DFT-r2SCAN predicts that rhombohedral perovskite AlBiO3 has a formation energy of -2.27 eV per atom. DFT-r2SCAN predicts that Mn7OsIr2Ga2 in I-4m2 has a formation energy of -0.35 eV per atom. DFT-r2SCAN gives AgGaS2 in R-3m a formation energy of -0.46 eV per atom. In experiments on AgGaS2 (I-42d), the formation enthalpy is -302.8 kJ/mol, or -0.7846 eV/atom (298 K, EMF). DFT-r2SCAN predicts that BaFe2GeSe6 in P-1 has a formation energy of -0.79 eV per atom. DFT-r2SCAN gives HfYLaSrO6 in P21 a formation energy of -3.71 eV per atom. r2SCAN+U gives TiCr2Cu5O8 in C2/m a formation energy of -1.66 eV per atom. r2SCAN+U predicts that RuTi2O5 in Cc has a formation energy of -2.60 eV per atom. DFT-r2SCAN gives ZnVC in C2/m a formation energy of -0.32 eV per atom. r2SCAN+rVV10 predicts that Ge3Se4 in C2/m has a formation energy of -0.23 eV per atom. r2SCAN+rVV10 gives PtBiS3 in P3 a formation energy of -0.39 eV per atom. r2SCAN+rVV10 predicts that HfLaSbO6 in P21/m has a formation energy of -3.02 eV per atom. DFT-r2SCAN predicts that Cd2CaP2 in P-3m1 has a formation energy of -0.72 eV per atom. DFT-PBEsol gives RhSc3B2 in Pbcm a formation energy of -0.74 eV per atom. r2SCAN+U predicts that TaWO5 in C2/c has a formation energy of -2.63 eV per atom. r2SCAN+rVV10 gives Bi2Ir3Ta3 in Cm a formation energy of -0.44 eV per atom. DFT-r2SCAN gives Zn3O2 in P3m1 a formation energy of -1.16 eV per atom.